First-principles data

Ba4ZnGaN4 in Cmmm, orthorhombic; optB86b-vdW; net magnetic moment μ 0.00 μB/atom
ScHfIrPtSb2 in P3m1, trigonal; r2SCAN+rVV10; net magnetic moment μ 0.00 μB/atom
Ge4Si5O18 in C2, monoclinic; r2SCAN; net magnetic moment μ 0.00 μB/atom
Cd8SbAsP2I4 in P-4, tetragonal; r2SCAN+rVV10; net magnetic moment μ 0.00 μB/atom
Hf4NiPt3 in Pmm2, orthorhombic; r2SCAN; net magnetic moment μ 0.00 μB/atom
CoB in F-43m; r2SCAN+rVV10; net magnetic moment μ 0.00 μB/atom
LaHfZr4GeNbO16 in P21, monoclinic; r2SCAN; net magnetic moment μ 0.00 μB/atom
Zn2AsI in Pmmn, orthorhombic; r2SCAN+rVV10; net magnetic moment μ 0.00 μB/atom
ErInO3 in Ibca, orthorhombic; r2SCAN (remark: 4f moments left out); net magnetic moment μ 0.00 μB/atom
RbCuTeSe3 in P212121, orthorhombic; r2SCAN; net magnetic moment μ 0.00 μB/atom
TiGe3Se6 in R3, rhombohedral; r2SCAN+rVV10; net magnetic moment μ 0.00 μB/atom
thallium niobate in P4mm, tetragonal; r2SCAN+rVV10; net magnetic moment μ 0.00 μB/atom
CoNi in I41/amd, tetragonal; r2SCAN; net magnetic moment μ 1.27 μB/atom; vs measured: Co0.5Ni0.5 (alloy, fcc, Fm-3m): saturation moment per atom 1.173 μB (298 K)
Re2RhB in Cmcm, orthorhombic; r2SCAN; net magnetic moment μ 0.00 μB/atom
Cs3Y2ScSe3S3 in Cm, monoclinic; r2SCAN; net magnetic moment μ 0.00 μB/atom
ZnGa2As2S in Imm2; r2SCAN; net magnetic moment μ 0.00 μB/atom